| crystal | symmetry | method | long-wavelength refractive index | optical permittivity ε_opt | n(589 nm) | Δn(λ → ∞) | optical anisotropy Δn (589 nm) | Abbe number (νd) |
|---|---|---|---|---|---|---|---|---|
| C12H8CdCl2N2 | C2/c | r2SCAN+rVV10 shifted to the HSE06 gap | 1.91 | 3.64 | 2.00 | 0.526 | 0.640 | 13 |
| NiCu2TeO6 | I2_12_12_1 | r2SCAN+U shifted to the HSE06 gap | 2.12 | 4.48 | 2.21 | 0.027 | 0.033 | 13 |